Calculations on trigonal Ca3LaH9 [P-3m1] with DD-r2SCANH with spin-orbit coupling yield an offset of the lowest direct gap above the band gap computed with DD-r²SCANH of 0.16 eV.